Simulation summary

crystal, symmetry, functional, formation enthalpy [eV/atom]
monoclinic YMo₅, C2/m, r2SCAN, 0.07
tetragonal Co₂Zn₂Al, I4/mmm, r2SCAN+rVV10, -0.18